{"compound": "bare Al(111) substrate", "system": "ordered monolayer of the alkyne C8H6 (R-C≡CH → RCC* + ½ H2, R = phenyl), packing density 4.15 molecules/nm², 2 per supercell", "method": "r2SCAN+rVV10 on rev-vdW-DF2 geometries", "remark": "not checked against measurements; a thicker slab binds a little more weakly", "ΔE_rxn per molecule (vs uncoated surface + gas, negative if favourable) [eV]": -1.02}
{"compound": "pristine RuO2(110)", "system": "ordered monolayer of the thiol C4H10S (R-SH → RS* + H*, R = butyl, H* on a surface anion), packing density 5.1 molecules/nm², 2 per supercell", "method": "optB88-vdW on rev-vdW-DF2 geometries", "remark": "not checked against measurements; r2SCAN+rVV10's magnetism here may be an artefact; without spin, though the layer may be magnetic", "ΔE_rxn per molecule (vs uncoated surface + gas, negative if favourable) [eV]": -2.26}
{"compound": "pristine AlN(10-10)", "system": "ordered monolayer of the carboxylic acid C9H18O2 (R-COOH → RCOO* + H*, R = octyl, H* on a surface anion), packing density 4.32 molecules/nm², 2 per supercell", "method": "BEEF-vdW on rev-vdW-DF2 geometries", "remark": "not checked against measurements", "ΔE_rxn per molecule (vs uncoated surface + gas, negative if favourable) [eV]": -4.35}
{"compound": "pristine m-ZrO2(001)", "system": "ordered monolayer of the thiol C8H18S (R-SH → RS* + H*, R = octyl, H* on a surface anion), packing density 2.48 molecules/nm², 2 per supercell", "method": "rev-vdW-DF2", "remark": "not checked against measurements; the surface may rebuild to a lower form; includes a rearrangement of the surface", "ΔE_rxn per molecule (vs uncoated surface + gas, negative if favourable) [eV]": -1.99, "grafting energy per unit area from the vapour onto the ungrafted surface (negative = favourable) [eV/nm²]": -4.9}
{"compound": "bare Ir(111)", "system": "ordered monolayer of the carboxylic acid C7HF5O2 (R-COOH → RCOO* + ½ H2, R = pentafluorophenyl), 2.62 molecules per nm², 1 per cell", "method": "rev-vdW-DF2", "remark": "not checked against measurements; a thicker slab probably binds a little more strongly", "ΔE_rxn per molecule (vs uncoated surface + gas, negative if favourable) [eV]": -1.10, "grafting energy per unit area from the vapour onto the ungrafted surface (negative = favourable) [eV/nm²]": -2.9}
{"compound": "bare RuAl(110)", "system": "ordered monolayer of the alcohol C12H26O (R-OH → RO* + ½ H2, R = dodecyl), 3.19 molecules per nm², 2 per cell", "method": "rev-vdW-DF2", "remark": "not checked against measurements; r2SCAN+rVV10's magnetism here may be an artefact", "ΔE_rxn per molecule (vs uncoated surface + gas, negative if favourable) [eV]": -1.94, "grafting energy per unit area from the vapour onto the ungrafted surface (negative = favourable) [eV/nm²]": -6.2, "substrate workfunction (WF) before SAM deposition [eV]": 4.95}
{"compound": "bare Ta(110) substrate", "system": "ordered monolayer of the phosphonic acid C6H6F9O3P (R-PO(OH)2 → RPO3H* + ½ H2, R = 1H,1H,2H,2H-perfluorohexyl), packing density 2.61 molecules/nm², 1 per supercell", "method": "rev-vdW-DF2", "remark": "not checked against measurements", "ΔE_rxn per molecule (vs uncoated surface + gas, negative if favourable) [eV]": -3.45, "grafting energy per unit area from the vapour onto the ungrafted surface (negative = favourable) [eV/nm²]": -9.0, "substrate workfunction (WF) before SAM deposition [eV]": 5.02}
{"compound": "bare Ag(111) substrate", "system": "ordered monolayer of the carboxylic acid C12H22O2 (R-COOH → RCOO* + ½ H2, R = undec-10-enyl), packing density 4.63 molecules/nm², 1 per supercell", "method": "rev-vdW-DF2", "remark": "not checked against measurements", "ΔE_rxn per molecule (vs uncoated surface + gas, negative if favourable) [eV]": -1.03, "grafting energy per unit area from the vapour onto the ungrafted surface (negative = favourable) [eV/nm²]": -4.8, "substrate workfunction (WF) before SAM deposition [eV]": 4.77}